Simulation summary

crystal  symmetry  functional  CIELAB lightness L*  redness (a*)  b* value  C*
Tl₅Lu₃  Cmcm, No. 63  r2SCAN  84  1  3  3
ScPd2Sb  Fm-3m  r2SCAN  77  3  17  17